At the DFT (r2SCAN) level, the Mössbauer signal from 119Sn nuclei in Ba₃Au₃Sn₈ (space group C2/m, monoclinic) shows a site-averaged isomer shift δ_IS (CaSnO₃ or SnO₂ reference) of 2.33 mm/s.